DFT results

When a (001) slab of ordered Cs0.5Li0.5I [#71] (8.6 Å slab) is calculated with r2SCAN, the CBM depth below vacuum is 1.7 eV. When a (110) slab of Br5 In1 Tl4 [#87] (22.0 Å slab) is calculated with HISS+SOC, the CBM depth below vacuum is 3.0 eV. When a (010) slab of ordered AlAs0.6Sb0.4 [#8] (8.3 Å slab) is calculated with PBEsol, the CBM depth below vacuum is 4.3 eV. We ran PBEsol+D3 on a (010) slab of ordered Cd0.5Zn0.5S [#8] (7.9 Å slab) and found that its CBM depth below vacuum is 3.9 eV. We ran r2SCAN on neutral antisite S on the Se sublattice (site 2 of 2) in a sheet of S2 Se4 Zr3 (supercell size: 27 atoms) and found that its CBM depth below vacuum is 5.1 eV. We ran HSE06 on a (11-20) slab of Ba1 O6 Pt1 Te1 [#149] (10.5 Å slab) (remark: doubtful: the cells may differ in a second way, such as a distortion that only some of them made, so their differences needn't come from the stated change) and found that its CBM depth below vacuum is 4.1 eV. When a (110) slab of Ba1 Bi1 Cu1 [#109] (10.0 Å slab) is calculated with r2SCAN+SOC, the CBM depth below vacuum is 3.0 eV. We ran HSE06 on a (11-20) slab of ordered Cs0.5Na2.5Bi [#156] (5.4 Å slab) and found that its CBM depth below vacuum is 2.2 eV. We ran HISS on a (010) slab of ordered Mg0.5Zn0.5Te [#33] (4.4 Å slab) and found that its CBM depth below vacuum is 2.6 eV. When a (10-10) slab of Bi1 Cs1 Sn1 [#186] (4.0 Å slab) is calculated with PBEsol+D3(BJ), the CBM depth below vacuum is 3.6 eV. When a two-dimensional (2D) nanosheet of Bi1 Ge1 Sb1 Te4 [#6] (1-layer) is calculated with MS1 (remark: doubtful), the CBM depth below vacuum is 4.8 eV. We ran PBEsol on a neutral vacancy on the Se sublattice (next to 2 Al and 1 Ga) in a sheet of Al1 Ga1 Se3 (supercell size: 60 atoms) (remark: doubtful) and found that its CBM depth below vacuum is 4.2 eV. We ran N12-SX on the (0001) surface of Cs2CeCl6 [P-3m1] (12.0 Å film) and found that its CBM depth below vacuum is 3.7 eV. When a (100)-cut slab of ordered Sc0.2In0.8N (t_film ≈ 7 Å, surface ∥ parent {310}_cubic) is calculated with r2SCAN, the CBM depth below vacuum is 4.3 eV. We ran HSEsol on a (001) slab of Se3 V2 [#2] (7.8 Å slab) (remark: not the ground state; doubtful: this k-mesh is coarse for a metal) and found that its CBM depth below vacuum is 4.8 eV. When a two-dimensional (2D) nanosheet of S1 Se1 Sn1 [#186] (1-layer) is calculated with r2SCAN+D3(BJ) (remark: doubtful), the CBM depth below vacuum is 5.3 eV.